Cu5GaP (P4/mmm) | DFT (r2SCAN) | density of states at the Fermi level: 0.29 per eV per atom
Sr3Sn2 (P4/mbm) | DFT (r2SCAN) | density of states at the Fermi level: 0.59 per eV per atom